Simulation summary

Calculations on S substituting for O (site 1 of 3) in USeO5 (P21/m) (1 in 20) with mBEEF (remark: doubtful: it includes the strain energy of another functional's geometry) yield an energy of substitution of 2.74 eV.
With vdW-DF2, we obtain for Al substituting for Pt in PtAg3 (Pm-3m) (1 in 8) (remark: doubtful: it includes the strain energy of another functional's geometry) an energy of substitution of -0.20 eV.
Calculations on germanium substituting for phosphorus in iron(II) pyrophosphate (Fe₂P₂O₇) (C2/m) (substituted fraction x = 1/6) with DFT (PBEsol) (remark: doubtful: the cells may differ in a second way, such as a distortion that only some of them made, so their differences needn't come from the stated change) yield an energy of substitution of 1.64 eV.
Calculations on gallium substituting for tin (site 1 of 2) in Pb₂Sn₄S₃Se₃ (P2/m) (substituted fraction x = 1/8) with rev-vdW-DF2 (remark: doubtful: it includes the strain energy of another functional's geometry) yield an energy of substitution of 0.46 eV.